Simulation summary

With PET-OMat-S (machine-learned potential), we obtain for neutral interstitial C (C_i) in C3 Hf2 N1 Ta2 in No. 47 (32-atom supercell, referenced to the pure elements) a defect formation energy of 3.90 eV.

With SCAN, we obtain for ordered Rb0.5Na0.5Mg0.5Cd0.5Bi in No. 25 a volume of 33.6 Å^3/atom.

With GGA-PBEsol, we obtain for Mg2 Pd8 Pt3 in No. 2 a volume of 14.8 Å^3/atom.

With r2SCAN+SOC, we obtain for dizirconium silicide in No. 140 a density of states within about 0.4 eV of the Fermi energy of 0.528 states/eV per atom.